DFT results

Task: estimate the MS-PBEl result for Ca3TaO6 (C2/m).
Answer: density of states within about 0.2 eV of the Fermi energy 0.900 states/eV per atom

Task: estimate the r2SCAN result for L12 SnPt3 (No. 221) (uniaxial [111] strain of -2%).
Answer: density of states within about 0.2 eV of the Fermi energy 0.290 states/eV per atom, Fermi-surface average of v_F 3.156 10⁵ m/s, strain energy per atom 4.081 meV per atom and longitudinal stress in uniaxial tension (+) or compression (−) -4.122 GPa

Task: estimate the HSEsol result for CdSe2 (No. 225).
Answer: density of states within about 0.2 eV of the Fermi energy 0.607 states/eV per atom and Fermi-surface average of v_F 8.575 10⁵ m/s

Q: What does MGGAC give for PbSn2HgS4 (Cmmm)?
A: The density of states within about 0.2 eV of the Fermi energy is 0.098 states/eV per atom.